formula & space group & theory & lowest photon energy hν with α ≥ 10 μm⁻¹ [eV] & R(589 nm) [%] & index of refraction at 589 nm & imaginary part of the refractive index at 589 nm & index of refraction at 193 nm & imaginary part of the refractive index at 193 nm \\
\hline
WTe$_3$O$_{12}$ & R$\bar{3}$ & r2SCAN & 3.178 & 17.19 & 2.417 & 0.000 & 1.558 & 0.678 \\
CsICl$_6$ & R$\bar{3}$m & r2SCAN & 2.563 & 20.10 & 2.625 & 0.000 & 0.922 & 0.000 \\
Zn$_4$STe$_2$Se & Pm & LC-ωPBE & 7.203 & 13.00 & 2.128 & 0.000 & 2.603 & 0.016 \\
Sc3GaN4 & P-43m & PBEsol & 3.221 & 23.68 & 2.895 & 0.001 & 2.062 & 1.980 \\
Pd$_3$Zr$_3$GeSi$_2$ & Imm2 & optPBE-vdW & 1.491 & 52.54 & 5.273 & 2.256 & 1.590 & 2.986 \\
Sn$_3$In$_4$O$_{12}$ & P1 & r2SCAN & 3.612 & 13.92 & 2.189 & 0.048 & 2.165 & 0.580 \\
Ti$_2$Hf$_2$CdMgO$_{10}$ & Cm & PBEsol & 3.477 & 15.98 & 2.332 & 0.000 & 2.256 & 1.248 \\
ZnMg$_4$STe$_3$Se & P1 & HSE06 & 4.106 & 16.38 & 2.360 & 0.000 & 2.175 & 1.906 \\
AuTlThSeS$_2$ & Cmcm & HSE06 & 2.922 & 28.04 & 3.251 & 0.000 & 1.806 & 1.961 \\
CoC4N6 & P42/mnm & HSE06 & 5.344 & 7.119 & 1.728 & 0.000 & 1.800 & 0.026 \\
KTlS & Pnma & TASK & 3.816 & 14.32 & 2.218 & 0.000 & 1.519 & 1.752 \\
TiZrMg$_2$O$_6$ & R3 & DD-r2SCANH & 6.233 & 10.68 & 1.971 & 0.000 & 3.017 & 0.485 \\